## Mn2Ir, (010) film, about 7 Å thick, with Pt for the outermost Ir
GGA-PBEsol results
remark: doubtful
⟨d_NN⟩: 2.469 Å
out-of-plane distance between the outermost atoms: 5.973 Å
nearest-neighbour distance from a substitution site to the rest of the slab: 2.526 Å

## tetragonal La₂Fe₂GeSi [P4mm, tetragonal], neutral iron vacancy, 24-atom supercell, elemental reference states
SCAN results
remark: doubtful: it includes the strain energy of another functional's geometry
formation energy E_f: 0.8 eV